{"formula": "amorphous InGaZnO4", "case": "O atom (bonded to 1 In and 2 Ga; 2.38 Å from the defect) at an O vacancy (charge 0; the missing O was bonded to 2 Ga and 1 Zn; nearest metals Ga at 1.1 Å, Zn at 2.1 Å, Ga at 2.8 Å, Ga at 3.0 Å and Ga at 3.2 Å)", "xc": "HSE06 on r2SCAN geometries", "remark": "such values missed their lab check; a learned potential made the glass", "C_Q(¹⁷O) [MHz]": 5.52}